Computed values

r²SCAN gives Au substituting for Ag (site 1 of 2) in TiAg₃Zn₁₂ (No. 123) (on 1 of 6 sublattice sites) an a-axis length of 4.012 angstrom, a c-axis lattice parameter of 14.72 angstrom, an average distance from the impurity site to the 12 nearest atoms of 2.762 angstrom and an atomic volume change ΔΩ/Ω0 of 0.054 %.